Computed values

crystal, space group, system, theory, remark, result
dissociative ionization of gas-phase MoO2(NH2)2 by electron impact to give MoO(NH2)2⁺ + O + 2e⁻, -, -, CCSD(T)//ωB97X-D3(BJ), not checked against measurements; some of this molecule's thresholds have a large triples correction, thermochemical threshold energy at 0 K 13.74 eV
pristine TiN(100), -, "reaction [CH3O]* + Hf(NMe2)4 → NMe2* + [CH3O]Hf(NMe2)3 (Hf(NMe2)4 = tetrakis(dimethylamido)hafnium) at a full inhibitor layer of trimethoxy(propyl)silane (bound by Si(nPr)(OMe)3 → SiC5H13O2* + CH3O*; 1.7 per nm²), 1.78 nm² supercell", optB88-vdW//r²SCAN+rVV10, not checked against measurements; an unconfirmed saddle; its electronic state is in doubt, activation barrier (from the adsorbed state) 1.13 eV
amorphous InGaZnO4 (a-InGaZnO4), -, "Ga atom (neighbours O at 1.83, 1.84 and 1.92 Å; H at 1.62 Å; nearest metal In at 3.08 Å; 1.62 Å from the defect) at an O vacancy holding two H (charge +2; as one H on metal and a hydroxyl; the missing O was bonded to 2 In and 1 Ga; nearest metals Ga at 1.8 Å, In at 2.1 Å, In at 3.0 Å, Ga at 3.7 Å and Ga at 3.7 Å)", r²SCAN ΔSCF, "not checked against measurements; a learned potential made the glass; without the cell's charged background, about 0.2 eV higher per unit of positive charge", core-level Ga 2p binding-energy shift (relative to its element's mean in the defect-free film) 0.35 eV
aqueous reaction in which water splits the Si-O bond of the Ti-silicate cluster Si(OH)3-OTi(OH)3, -, "model with 3 extra explicit waters, reacting associatively in pure water", PBE0-D3(BJ)/SMD//B3LYP-D4, "this method missed its lab check; the metal has fewer neighbors than in many solids, so may react far more easily than its film; the metal may hold too few waters; forms with a further bridge, which can be much lower, were left out", "Gibbs energy barrier at 25 °C (largest rise from the reactants or any minimum reached first) 76.5 kJ/mol; log10 of the Eyring rate per bond in s⁻¹ (25 °C, in pure water) -0.6"
ZB InP, -, "Na substituting for In, -2 charge state, 1 × 10²⁰ defects per cm³, excluding phonon scattering by free carriers", r²SCAN + T-matrix and Boltzmann transport, this method missed its lab check on dopants that give free carriers; the defect's scattering is probably a little low, mean phonon-defect scattering rate from the force-constant change alone (0.5 THz) 0.18 ns⁻¹; mean phonon-defect scattering rate from the force-constant change alone (1 THz) 7.7 ns⁻¹; mean phonon-defect scattering rate from the force-constant change alone (1.5 THz) 110 ns⁻¹; mean phonon-defect scattering rate from the force-constant change alone (2 THz) 64 ns⁻¹; mean phonon-defect scattering rate from the force-constant change alone (3 THz) 44 ns⁻¹
wurtzite GaN, -, "Ga-on-N antisite, charge +3, spin 1/2, about Cs symmetry, nucleus: N with 4 Ga at 1.89 to 1.97 Å, 4.21 Å from the atom with the most spin", HSE, this charge is never the stable one, isotropic ¹⁴N hyperfine coupling a 3.44 MHz; axial ¹⁴N hyperfine coupling b (A∥ = a + 2b) 0.72 MHz; quadrupole coupling eQVzz/h of ¹⁴N 0.56 MHz; field-gradient asymmetry η 0.87; net spin on the atom (in its Voronoi cell) 0.014 electrons; net s spin on the atom (in its PAW sphere) 0.001 electrons
perovskite NdAlO3, -, "stress-free, space group R-3c, pseudocubic axes a ≤ b ≤ c", r²SCAN+rVV10, this method missed its lab check; functionals give different space groups, soft-mode frequency along a 158 cm-1; soft-mode frequency along b 158 cm-1; soft-mode frequency along c 158 cm-1; soft-mode share of the ionic permittivity along a 0.38; soft-mode share of the ionic permittivity along b 0.37; soft-mode share of the ionic permittivity along c 0.37
pre-reaction complex of the gas-phase ligand exchange MoF6 + Al(CH3)2Cl → MoClF5 + Al(CH3)2F, -, multiplicity = 1, PBE0-D3(BJ)//ωB97X-D3(BJ), not checked against measurements, enthalpy at 298 K relative to the separated reactants -22.8 kJ/mol
As2Se3, C2/m, "Si on As's site, on the 4i site with 6 Se neighbours at a mean 2.68 Å", DD-RSH-CAM, a less sure level; this method missed its lab check, transition level above valence band (+1/0) 0.90 eV; transition level below conduction band (+1/0) 0.04 eV
amorphous In-Ga-Zn-O (In:Ga:Zn = 3:2:1), -, "In atom (bonded to 5 O; 3.13 Å from the defect) at interstitial H (charge +1; as a hydroxyl; nearest metals In at 2.6 Å, Ga at 2.6 Å, In at 2.8 Å, In at 3.1 Å and In at 3.1 Å)", r²SCAN, "such values missed their lab check, which had only other elements; a learned potential made the glass; includes a lasting rearrangement of the glass", quadrupole coupling C_Q of ¹¹⁵In -206 MHz; field-gradient asymmetry η 0.45
amorphous In-Ga-Zn-O (In:Ga:Zn = 1:3:2), -, "O atom (bonded to 1 In, 1 Ga and 1 Zn at 1.83 to 2.08 Å), quenched structure 4, no defects", LAK on r²SCAN geometries, such values missed their lab check; a learned potential made the glass, quadrupole coupling C_Q of ¹⁷O 4.03 MHz
"layered hexagonal Al0.75Sc0.25N doped with 12.5 cat% La, held flat", -, "zero pressure, one Al30Sc12La6N48 SQS", r²SCAN, the same calculation in HSE06 missed its lab check, theoretical band gap (counting any defect levels) 1.96 eV
clean beta-phase Ga2O3(010) substrate after NF3 adsorption, -, "molecular adsorption, coverage 0.73 nm⁻²", HSE06-D3//r²SCAN+rVV10, "not checked against measurements; the surface is metastable, as it has a lower form; at best metastable, as a reacted form is lower in r2SCAN+rVV10", adsorption energy (negative if bound) -0.36 eV
the gas-phase reaction MoEt4 → MoEt3 + Et, -, -, a collision-limit estimate on CCSD(T)//PBE0-D3(BJ), not checked against measurements, log10 of an upper bound on the high-pressure rate constant in s⁻¹ (200 °C) -7.0; log10 of an upper bound on the high-pressure rate constant in s⁻¹ (300 °C) -2.2; log10 of an upper bound on the high-pressure rate constant in s⁻¹ (400 °C) 1.1
8-formula-unit SrTiO3 perovskite supercell with 1 Ta substituted for Ti and 1 N for O, -, "lowest-energy configuration found, zero stress, space group P1, pseudocubic axes with a ≤ b ≤ c", GGA-PBEsol, the same calculation in PBEsol on the r2SCAN+rVV10 structure missed its lab check, optical permittivity along a 6.15; optical permittivity along b 6.11; optical permittivity along c 6.45
gas-phase dissociative ionization e⁻ + EtC≡CEt → CH3CH2CC + C2H5⁺ + 2 e⁻, -, parent molecule: 3-hexyne, ωB97M-V//ωB97X-D3(BJ), -, thermochemical threshold energy at 0 K 13.41 eV
the product complex of the gas-phase ligand exchange MoOF4 + SiH3N(CH3)2 → MoO(N(CH3)2)F3 + SiH3F, -, singlet, ωB97M-V//ωB97X-D3(BJ), not checked against measurements, enthalpy at 298 K relative to the separated reactants -100.8 kJ/mol
"iPrOH adsorbed on Si(100)-(2×1), with one OH and one H on each dimer, and every OH on the same side of the row", -, "molecular adsorption, coverage 0.85 nm⁻²", r²SCAN+rVV10, -, deformation energy of the surface 0.08 eV; deformation energy of the adsorbate 0.01 eV; interaction energy of the deformed adsorbate and surface -0.94 eV; nonlocal dispersion term of the adsorption energy -0.22 eV
amorphous In-Zn mixed oxide with a molar In-to-Zn ratio of 1:2, -, "O atom (neighbours Zn at 1.91 Å (which has 3 O), Zn at 1.95 Å (4 O), Zn at 2.00 Å (4 O), Zn at 2.07 Å (5 O); 2.73 Å from the defect) at an O vacancy (charge 0; the missing O was bonded to 1 In and 3 Zn; nearest metals In at 1.9 Å, Zn at 2.0 Å, Zn at 2.5 Å, Zn at 2.6 Å and Zn at 3.3 Å)", LAK on r²SCAN geometries, such values missed their lab check; a learned potential made the glass; the structure isn't a minimum in HSE06; includes a lasting rearrangement of the glass, quadrupole coupling C_Q of ¹⁷O 3.12 MHz; field-gradient asymmetry η 0.18
Si dangling bond with mixed Ge/O/Si backbonding near the interface of a HfO2/SiO2 stack on Si0.75Ge0.25(001) pseudomorphic to Si, -, "0.6 Å into the Si0.75Ge0.25 from interface 1, the upper (001) face of Si0.75Ge0.25 against SiO2, total charge 0, reaction: Si-H + H′2 → Si-H′ + HH′", r²SCAN+rVV10, one path at one site in one model; the same calculation in HSE06 missed its lab check, reaction energy (final less initial state) -0.35 eV
pristine Mo(110), -, "reaction MoO2(acac)2 → MoO(acac)2* + O* (MoO2(acac)2 = bis(acetylacetonato)dioxomolybdenum) at a full inhibitor layer of bis(dimethylamino)dimethylsilane (bound by SiMe2(NMe2)2 → SiC6H17N2* + ½ H2; 2.0 per nm²), 1.54 nm² supercell, gas pressure 10 Pa", transition-state theory on rev-vdW-DF2//r²SCAN+rVV10, "not checked against measurements; from a constrained structure, not a true saddle; the adsorbed precursor is ionized, so this holds only at about one per cell; the inhibitors move aside, over an unknown barrier; the rate leaves out the wait in a deeper state, so may be far too fast; the top may be a constrained point on the way into the layer; with estimated vibrations", log10 of the rate constant of the reaction from the adsorbed state in s⁻¹ (250 °C) -1.7
MgO, Fm-3m, "Zr on Mg's site, in its lowest form at each charge", r²SCAN, the supercell may bias an open shell's anisotropy; not checked against measurements, "lowest principal value of the elastic dipole (positive if it expands the crystal) (charge +1, Fermi level at the valence band top) 8.1 eV; middle principal value of the elastic dipole (positive if it expands the crystal) (charge +1, Fermi level at the valence band top) 11.2 eV; highest principal value of the elastic dipole (positive if it expands the crystal) (charge +1, Fermi level at the valence band top) 11.2 eV"
pristine RuAl(110), -, "Si atom (bonded to H and 3 N) of intact adsorbed SiH(NMe2)3, θ = 1.00 nm⁻²", PBEsol ΔSCF on r²SCAN+rVV10 geometries, "not checked against measurements; at best metastable, as a reacted form is lower; the hole is probably overscreened in this small cell", "core-level Si 2p3/2 binding-energy shift (relative to Si bonded to H and 3 N in gaseous SiH(NMe2)3, after adding the adsorbate-free surface's work function) 0.51 eV"
gas-phase dissociative electron attachment e⁻ + 2-C5F8 → CF3CF2CCCF2⁻ + F, -, parent molecule: octafluoro-2-pentyne, PBE0-D3(BJ)//ωB97X-D3(BJ), not checked against measurements, thermochemical threshold energy at 0 K 2.44 eV